DFT results

Task: estimate the optB88-vdW//r2SCAN+rVV10 result for the reaction O-H* + Hf(NMe2)4 → O-Hf(NMe2)3* + HNMe2 (Hf(NMe2)4 = tetrakis(dimethylamido)hafnium) at a full inhibitor layer of methanesulfonic acid (bound by MeSO3H + OH* → CH3SO3* + H2O; 3.4 per nm²), less one molecule per cell, on a-SiO2 with an OH site density of 4.1 sites/nm² (surface cell area 1.45 nm²) (remark: not checked against measurements; one patch of a glass that a learned potential made; the slab has a lower form).
Answer: reaction energy with the products still adsorbed, referenced to the separated reactants -1.33 eV and reaction energy between isolated reactants and isolated products -0.86 eV

Task: estimate the rev-vdW-DF2//r2SCAN+rVV10 result for the reaction N-H* + Si(nPr)Cl3 → N-Si(nPr)Cl2* + HCl (first ligand exchange) on β-Si3N4(0001) with 6.0 NH2 and 6.0 NH per nm² (1.50 nm² cell) (remark: not checked against measurements; other bonds change too).
Answer: energy of the separated products relative to the separated reactants -0.13 eV, pre-desorption reaction energy, from separated reactants to adsorbed products -1.10 eV and energy required to desorb the gaseous product 0.98 eV

Q: What does optB88-vdW//rev-vdW-DF2 give for the reaction CHC* → CH* + C* on Ni/Si-terminated NiSi(111) (remark: not checked against measurements; the surface itself rearranges)?
A: The Δ_rE for separately adsorbed species is -0.10 eV.

Task: estimate the optB88-vdW//rev-vdW-DF2 result for the reaction Ta((CH3)3CN)(N(CH3)2)* → Ta((CH3)3CN)* + N(CH3)2* on Si-terminated TaSi2(10-12) (remark: this method puts whole depositions too far uphill).
Answer: Δ_rE for separately adsorbed species 0.47 eV

Task: estimate the HSE06-D3(BJ)//r2SCAN+rVV10 result for the reaction Si-H* + SiHCl3 → Si-Cl* + SiH2Cl2 on Si0.5Ge0.5(100)-(2×1), with one H on each dimer atom (1.22 nm² cell) (remark: not checked against measurements; one random arrangement of the alloy).
Answer: reaction energy with the products still adsorbed, referenced to the separated reactants -0.41 eV, reaction energy between isolated reactants and isolated products -0.06 eV and energy of desorption of the volatile product 0.36 eV

Q: What does rev-vdW-DF2//r2SCAN+rVV10 give for the reaction MoO2(acac)2 → C10H13MoO6* + H* (by C-H scission; MoO2(acac)2 = bis(acetylacetonato)dioxomolybdenum) at a full inhibitor layer of aniline (bound by aniline → C6H6N* + ½ H2; 2.6 per nm²), less one molecule per cell, on Mo(110) (clean surface) (surface cell area 1.54 nm²) (remark: not checked against measurements)?
A: The reaction energy with the products still adsorbed, referenced to the separated reactants is -4.53 eV.

Task: estimate the RPBE//rev-vdW-DF2 result for the step in which adsorbed CH3CH2OH and adsorbed Cl react to give adsorbed CH3CH2O and adsorbed HCl on Co(0001) (remark: not checked against measurements).
Answer: Δ_rE for separately adsorbed species 1.01 eV

Task: estimate the optB88-vdW//rev-vdW-DF2 result for Ti(C2H5)Cl3* → Ti(C2H4)Cl3* + H* on the Al-terminated Al3Ti(110) surface (remark: this method puts whole depositions too far uphill).
Answer: Δ_rE for separately adsorbed species 0.38 eV

Task: estimate the rev-vdW-DF2//r2SCAN+rVV10 result for the reaction WF6 → WF5* + F* (with further changes of bonds) on disordered RuO2 layer on Ru(0001), with 3.8 OH per nm² (a model of ruthenium's native oxide) (1.57 nm² cell) (remark: not checked against measurements; its electronic state is in doubt; one patch of a glass that a learned potential made; other bonds change too).
Answer: reaction energy from the separated reactants to the adsorbed products, with the surface annealed -1.26 eV

Task: estimate the optB88-vdW//rev-vdW-DF2 result for CH3CHO* dissociation to CH3CO* + H* at the (111) surface of rhodium (remark: not checked against measurements).
Answer: Δ_rE for separately adsorbed species -0.59 eV

Task: estimate the optB88-vdW//r2SCAN+rVV10 result for the reaction O-H* + MoCp2H2 → O-MoH(C5H5)2* + H2 (MoCp2H2 = bis(cyclopentadienyl)dihydridomolybdenum) on TiN(111) covered by a complete O layer continuing the N sublattice, with H on one third of the O atoms (surface cell area 0.93 nm²) (remark: not checked against measurements).
Answer: reaction energy between isolated reactants and isolated products 0.37 eV

Task: estimate the RPBE//r2SCAN+rVV10 result for the reaction O-H* + O-Hf(NEtMe)3* → (O)2Hf(NEtMe)2* + HNEtMe (later ligand exchange; following O-H* + Hf(NEtMe)4 → O-Hf(NEtMe)3* + HNEtMe; the grafted Hf is bonded to two O and one OH of the surface) on hydroxylated monoclinic HfO2(001) surface with a bridging OH density of 7.6 nm⁻² (1.06 nm² supercell) (remark: not checked against measurements).
Answer: reaction energy ΔE_r to the isolated products -0.96 eV, ΔE_r at the best site identified, products at infinite separation -1.00 eV, surface reaction energy excluding product desorption -0.88 eV and energy required to desorb the gaseous product -0.08 eV